LDA gives phenacite-type germanium(IV) nitride(0001) surface (7.7 Å film) an IP of 6.04 eV.